At the EAM (force field) level, tetragonal W<sub>2</sub>TaMo (space group P4/mmm) shows an elastic stiffness c44 of 128.2 GPa, a VRH Poisson's ratio of 0.299, an aggregate compressional wave velocity V<sub>P</sub> of 5.109 km/s, a v<sub>t</sub> (polycrystal) of 2.734 km/s and a Debye temperature derived from elastic moduli of 358.7 K.

At the PET-OMAD-S (machine-learned potential) level, trigonal B<sub>2</sub>NP (space group P3m1) shows an elastic stiffness c44 of 160.3 GPa, a VRH Poisson's ratio of 0.197, a Vickers hardness predicted by an empirical model of 24.77 GPa, an aggregate compressional wave velocity V<sub>P</sub> of 11.68 km/s, a v<sub>t</sub> (polycrystal) of 7.175 km/s and a Debye temperature derived from elastic moduli of 1147 K.

At the DFT-PBEsol level, tetragonal SnSi<sub>3</sub> (space group P-4m2) shows an elastic stiffness c44 of 55.77 GPa, a VRH Poisson's ratio of 0.247, a Vickers hardness predicted by an empirical model of 6.942 GPa, an aggregate compressional wave velocity V<sub>P</sub> of 6.144 km/s, a v<sub>t</sub> (polycrystal) of 3.560 km/s and a Debye temperature derived from elastic moduli of 412.3 K.

According to PET-OMAD-S (machine-learned potential), tetragonal GaIn<sub>2</sub>P<sub>3</sub> (space group I-4m2) has an elastic stiffness c44 of 44.74 GPa, a VRH Poisson's ratio of 0.288, a Vickers hardness predicted by an empirical model of 5.167 GPa, an aggregate compressional wave velocity V<sub>P</sub> of 4.991 km/s, a v<sub>t</sub> (polycrystal) of 2.725 km/s and a Debye temperature derived from elastic moduli of 315.6 K.